Formula, Space group, System, Functional, Remark, Result, measured
BaLa3Pd, Pm-3m, -, DFT-PBEsol, -, bulk modulus B_0 34 GPa, -
ordered Ga0.2Al0.8Sb, I-4m2, -, PET-OMAD-S (machine-learned potential), without LO-TO splitting, highest-frequency Γ mode without LO–TO splitting 338 cm⁻¹, -
MoGeAs, P4/nmm, -, DFT-r2SCAN, -, formation energy from the elements -0.03 eV per atom, -
L12 Mn3Ge, -, "+2% biaxial strain parallel to (001), zero out-of-plane strain", PBEsol+SOC, -, total magnetic moment per atom 1.86 μ_B/atom, "unstrained Mn3Ge (D0_22, I4/mmm): saturation moment per atom 0.23 μB (298 K, composition Mn3.4Ge)"
Sr2CuZnN, P4/mmm, -, rev-vdW-DF2, -, average DOS within approximately ±0.2 eV of the Fermi level 0.714 states/eV per atom, -
HgMoN2, P63mc, -, DFT (LDA), -, calculated energy gap 0.00 eV, -
ZnCdAl2Br8, P1, -, r2SCAN+D3(BJ), -, CBM effective mass 0.62 mₑ, -
Rh2Cu3, I4/mmm, at p = 8 GPa, DFT-r2SCAN, without LO-TO splitting, highest-frequency Γ mode without LO–TO splitting 269 cm⁻¹, -